First-principles data

crystal & functional & result \\
\hline
silicon (dopant: gallium, concentration: 10^19.3 atoms/cm³, growth temperature: 900 °C) & HSE (25% exact exchange in Si, 33% in Ge) defect energies with mass action & log₁₀ of the valence-band hole concentration in cm⁻³ 19.30; log₁₀ solid solubility (cm⁻³) 19.50; chemical potential excess over saturation -0.0892 eV \\
ZnTe with 10^17.9 arsenic dopant atoms per cubic centimetre, synthesized at 1000 °C with the anion share set to 0 & VASP (PBEsol) & log₁₀ of the valence-band hole concentration in cm⁻³ 18.22; log10 of the compensating charge concentration in cm⁻³ 15.01; log₁₀ solid solubility (cm⁻³) 20.51; chemical potential excess over saturation -1.21 eV \\